KLaZr2O6 [#12] was studied in r²SCAN, where its lattice parameter a equals 11.88 Å, its unit-cell edge length b equals 5.753 Å, its cell length c equals 6.049 Å, its density equals 3.988 g/cm³, its mean nearest-neighbour (NN) spacing equals 2.108 Å and its angle between the a and c axes of the conventional cell equals 113.2 °.
Si replacing As (next to 3 Hf and 3 Mn) in MnHfAs2 [#164] (1 out of 16) was studied in optPBE-vdW (remark: doubtful), where its net μ_spin per cell equals 29.35 μ_B.